Calculated properties

formula & symmetry & theory & remark & theoretical band gap [eV] \\
\hline
BaCuSn2 & Cmcm & LDA & - & 0.00 \\
Nd$_{3}$AsSe$_{2}$ & #71 & r²SCAN+rVV10 & 4f levels left out & 0.00 \\